Simulation summary

[rev-vdW-DF2//r2SCAN+rVV10] amorphous SiO2 surface with an OH density of 4.1 nm⁻², reaction O-H* + Hf(OtBu)4 → O-Hf(OtBu)3* + tBuOH (Hf(OtBu)4 = tetrakis(tert-butoxo)hafnium) at a full inhibitor layer of (dimethylamino)trimethylsilane (bound by SiMe3(NMe2) + H* → SiC3H9* + C2H7N; 2.8 per nm²), 1.45 nm² periodic slab model (remark: not checked against measurements; from a constrained structure, not a true saddle; one patch of a glass that a learned potential made; the slab has a lower form): saddle-point energy relative to the isolated reactants = 1.70 eV, activation barrier from the adsorbed state = 2.45 eV